First-principles data

LiCo2IO6 [R3], +1.5% biaxial strain in the (10-10) plane, other dimensions held / HSE06 / theoretical Eg (direct): 2.269 eV / mean in-plane stress (negative in compression): 4.728 GPa